Computed values

CaLa3Te4 (Cmmm), Ca_i⁰ center, 32-atom cell, μ_i = μ_i(pure element)
functional: r2SCAN+SOC
remark: doubtful: it includes the strain energy of another functional's geometry
formation energy E_f: 2.93 eV

Mg2RhAu (P4/mmm), Va_Rh⁰ center, 32-atom cell, μ_i = μ_i(pure element)
functional: AM05
remark: doubtful: it includes the strain energy of another functional's geometry
formation energy E_f: 1.32 eV